Calculations on tetragonal ordered BeS₀.₅Se₀.₅ (space group #122) with PBEsol yield a static permittivity of 7.6.